- monoclinic silver indium tungsten oxide AgInW2O8 [P2/c], neutral In vacancy (V_In), In-rich regime: r²SCAN defect formation energy 6.2 eV